* clean β-Ga2O3(010), reaction GaCl3* + CO(g) → GaCl3(CO)* at a top Ga atom (originally bonded to 3 O), 1.37 nm² surface cell: rev-vdW-DF2//r²SCAN+rVV10 (remark: not checked against measurements; a state may be metastable; the surface is metastable, as it has a lower form) reaction energy of ligand uptake 0.68 eV
* bare Mo(110), reaction TaCl5 → TaCl4* + Cl* at a full inhibitor layer of aniline (bound by aniline → C6H6N* + ½ H2; 2.6 per nm²), less one molecule per cell,, 1.54 nm² cell: r²SCAN+rVV10 (remark: not checked against measurements) transition-state energy relative to the separated reactants -3.15 eV, barrier height measured from the adsorbed state 0.73 eV, reaction energy to the adsorbed products, relative to the separated reactants -3.45 eV
* octafluorocyclobutane adsorbed on AlN(0001), with NH2 on three in four of the top Al atoms and NH3 on the rest, molecular adsorption, coverage 1.00 nm⁻²: r²SCAN+rVV10 (remark: the slab has an unscreened polarization field) shortest adsorbate-surface F(ads)···H(surf) contact (non-bonded) 2.56 Å
* orthorhombic titanium monosilicide (Pnma), at stoichiometry: PBEsol + transition-state theory with r²SCAN vibrations (remark: the same calculation in r2SCAN missed its lab check on diffusion in compounds; leaves out a mechanism that could be faster; a lower path may exist) Arrhenius activation energy of the b-axis net-transport diffusion coefficient (not the tracer one) of Si at 300 °C 3.06 eV, log₁₀ of the b-axis Si diffusivity for net mass transport (not the tracer diffusivity) in cm²/s at 100 °C -42.7, log₁₀ of the b-axis Si diffusivity for net mass transport (not the tracer diffusivity) in cm²/s at 300 °C -28.3, log₁₀ of the b-axis Si diffusivity for net mass transport (not the tracer diffusivity) in cm²/s at 400 °C -24.3
* amorphous InGaZnO4 quenched at 270 K/ps, Ga atom (bonded to 4 O at 1.81 to 1.90 Å), quenched, defect-free, sample ID 1: LAK on r²SCAN geometries (remark: such values missed their lab check; a learned potential made the glass) nuclear quadrupole coupling constant C_Q of ⁷¹Ga 18.2 MHz
* one In atom on defect-free freestanding single-layer 1T-HfSe2: r²SCAN+rVV10 (remark: this method missed its lab check; may not be converged) energy at the top of the pass-through barrier, relative to the atom far from the sheet 2.55 eV, transition-state energy for passing through the sheet, relative to bulk In 5.19 eV
* Pca21-phase Hf0.5Zr0.5O2 with yttrium on 6.25% of its cation sites, 1.56% of its O sites vacant to compensate and a further 1.56% vacant without compensation, zero stress, single Hf15Zr15Y2O62 SQS, homogeneous polarization switching via Pbcm, O ions crossing the cation planes: GGA-PBEsol (remark: the same calculation in r2SCAN+rVV10 missed its lab check; real films switch at far lower fields) homogeneous-switching coercive field from the path's steepest slope, forward 16.4 MV/cm, Ec (intrinsic, max. path slope, backward) 16.0 MV/cm
* anatase TiO2 (I41/amd), interstitial H next to interstitial H, charge +2, atom: Ti with 6 O at 1.90 to 2.20 Å, 2.6 Å from the defect: HSE06 ΔSCF on r²SCAN geometries (remark: such values missed their lab check, which had only other elements) Ti 2p XPS chemical shift relative to the defect-free host 0.21 eV